DFT results

Calculations on C on Si's site next to Cl on C's site in 4H-SiC (P63mc) (4H polytype, charge 0, Cs symmetry, atom: the defect's C, with 3 C as neighbours) with HSE06 at r2SCAN's lattice yield an ωE (stiffest axis, all other atoms clamped) of 769 1/cm.